Computed values

Within r²SCAN+rVV10, the reaction Al-N + H2S → Al-SH + H-N of one molecule with one Al-N bond in AlN glass (one representative 1.97 Å bond, the attacked aluminum having 4 N neighbours and the leaving N having 4 Al neighbours at 89°, 107° and 112° from the bond, in the reacted configuration) (remark: a learned potential made the glass; other bonds change too; the molecule falls apart with no barrier) is found to have an atoms-in-molecules (AIM) charge on the Al undergoing attack of 2.38 e, a partial charge (Bader) on the leaving N of -2.04 e, a Bader charge q of the S from the incoming molecule of -1.02 e and a Bader charge q(H) of the transferred atom of 0.36 e. Within r²SCAN+rVV10, the reaction Al-O + H2 → Al-H + H-O of one molecule with one Al-O bond in Zr2Al2O7 glass (empty site before the molecule arrives, a chosen 1.73 Å Al–O bond whose attacked Al is bonded to 4 O and whose leaving O is bonded to 2 Al and 1 Zr at 117° and 130° to it) (remark: a learned potential made the glass) is found to have an atoms-in-molecules (AIM) charge on the Al undergoing attack of 2.48 e and a partial charge (Bader) on the leaving O of -1.54 e. The reaction Al-N + H2 → Al-H + H-N of one molecule with one Al-N bond in amorphous Al3O3N (at one 1.85 Å bond picked as typical, with the attacked Al bonded to 2 O and 2 N, and the leaving N to 4 Al at angles of 85°, 107° and 125° to the bond, in the product) was studied in r²SCAN+rVV10 (remark: a learned potential made the glass; other bonds change too; the attacked bond doesn't fully break), where its atoms-in-molecules (AIM) charge on the Al undergoing attack equals 2.44 e, its partial charge (Bader) on the leaving N equals -2.07 e, its Bader charge of the molecule's attacking hydrogen equals -0.80 e and its Bader charge q(H) of the transferred atom equals 0.41 e.